potassium tin zinc telluride K2SnZn2Te4 [#12]
functional: r2SCAN meta-GGA
ΔH_f: -0.74 eV atom⁻¹

copper sulfide Cu3S [#63]
functional: vdW-DF-cx
remark: doubtful: it includes the strain energy of another functional's geometry
ΔH_f: 0.03 eV atom⁻¹

La3HfSc2Ga6 intermetallic [#65]
functional: DFT (PBEsol)
remark: doubtful: it relaxed to a cell whose proportions differ from the given one's by over 8%
ΔH_f: -0.56 eV atom⁻¹

Tl2SnMg2Te4 [C2/m]
functional: DFT-LDA
remark: doubtful: it includes the strain energy of another functional's geometry
ΔH_f: -0.42 eV atom⁻¹

nickel indium antimonide Ni4InSb [#12]
functional: MACE-MPA-0 (machine-learned potential)
ΔH_f: -0.05 eV atom⁻¹

GeBiTe3 [#148]
functional: HSE06+D3(BJ)
ΔH_f: -0.17 eV atom⁻¹

copper oxide Cu3O [#162]
functional: DFT (PBEsol)
ΔH_f: -0.21 eV atom⁻¹

Zr3Si3N8 [#166]
functional: MACE-MPA-0 (machine-learned potential)
ΔH_f: -0.99 eV atom⁻¹

copper germanide Cu3Ge [#194]
functional: r2SCAN meta-GGA
ΔH_f: 0.02 eV atom⁻¹

strontium silver palladium germanide SrAgPdGe2 [#119]
functional: r²SCAN+SOC
ΔH_f: -0.52 eV atom⁻¹

cadmium yttrium tin nitride Cd2YSnN [#123]
functional: PET-OMat-S (machine-learned potential)
ΔH_f: -0.26 eV atom⁻¹

barium magnesium copper phosphide Ba3Mg2Cu2P4 [#164]
functional: DFT (PBEsol)
ΔH_f: -0.85 eV atom⁻¹

Ta2CoNi3 intermetallic [#166]
functional: SevenNet-l3i5 (machine-learned potential)
ΔH_f: -0.26 eV atom⁻¹

CaInAl intermetallic [#189]
functional: r2SCAN meta-GGA
ΔH_f: -0.36 eV atom⁻¹

indium aluminum nitride In5Al3N8 [#8]
functional: r²SCAN+rVV10
ΔH_f: -0.64 eV atom⁻¹

gold iron oxide AuFeO2 [#166]
functional: r2SCAN meta-GGA
ΔH_f: -1.04 eV atom⁻¹

strontium calcium zinc chloride SrCaZn2Cl8 [#82]
functional: r²SCAN+D3(BJ)-ATM
ΔH_f: -2.14 eV atom⁻¹

MgSiF6 [Fm-3m]
functional: RPA@r²SCAN
ΔH_f: -3.56 eV atom⁻¹

CuAl intermetallic [#191]
functional: optB86b-vdW
ΔH_f: -0.13 eV atom⁻¹
lab value: CuAl (C2/m): formation enthalpy -9.8 kcal/mol, or -0.212 eV/atom (298 K)

Zn3Co6SiGe2 [#65]
functional: DFT (PBEsol)
remark: doubtful: it relaxed to a cell whose proportions differ from the given one's by over 8%
ΔH_f: -0.25 eV atom⁻¹

potassium sodium telluride KNa3Te2 [#115]
functional: DFT-LDA
remark: doubtful: it includes the strain energy of another functional's geometry
ΔH_f: -0.91 eV atom⁻¹

Ni4GaAlSn2 intermetallic [#47]
functional: BLYP
remark: doubtful: it includes the strain energy of another functional's geometry
ΔH_f: 0.02 eV atom⁻¹

LiAgF2 [P63/mmc]
functional: r²SCAN+D4
ΔH_f: -2.16 eV atom⁻¹

Zn5STe4 [#44]
functional: r2SCAN meta-GGA
ΔH_f: -0.62 eV atom⁻¹